Calculated properties

Ba2O3 (space group I4_1md, tetragonal)
functional: PBE+D3
mean electron mass: 1.43 m_e